Calculations on β-quartz SiO₂ with PBEsol yield a relative energy E_rel (reference: P6322 structure) of -16.61 meV atom⁻¹.